First-principles data

Compound; Symmetry; Theory; Result
LiNaCO₃; C2/m; PBE; "average distance between Na and its 6 nearest neighbours 2.385 Å; average distance between Li and its 6 nearest neighbours 2.350 Å"
CaNaHSiO₄; P2₁; PBEsol; average distance between Na and its 6 nearest neighbours 2.416 Å
Na₃Ba₅Cs₄; Amm2; LDA; average distance between Na and its 6 nearest neighbours 3.962 Å
Rh₃LiNa₂O₆; C2/m; PBE; "average distance between Na and its 6 nearest neighbours 2.353 Å; average distance between Li and its 6 nearest neighbours 2.319 Å"
NaP₂BiSe₆; P2₁; PBE; average distance between Na and its 6 nearest neighbours 3.207 Å